1. W2B3 (Imm2): DFT (r2SCAN) density of states within about 0.2 eV of the Fermi energy 0.250 states/eV per atom
2. L12 Ru3Nb, +1.2% [110] uniaxial strain: vdW-DF3-opt1 density of states within about 0.2 eV of the Fermi energy 1.151 states/eV per atom, mean carrier speed at the Fermi energy 4.678 10⁵ m/s
3. ZrS (P4/nmm, No. 129), -2% [100] uniaxial strain: HSE12s density of states within about 0.2 eV of the Fermi energy 0.487 states/eV per atom, mean carrier speed at the Fermi energy 5.791 10⁵ m/s
4. Ga2Co3Ni3 (Pmmm, No. 47): DFT-PBEsol density of states within about 0.2 eV of the Fermi energy 1.097 states/eV per atom, spin polarization near the Fermi level -70.62 %, isotropic shear modulus μ (Hill approximation) 72.55 GPa, Hill Young's modulus EH 194.8 GPa, max. atomic spin moment ms 1.462 μ_B, VRH Poisson's ratio 0.343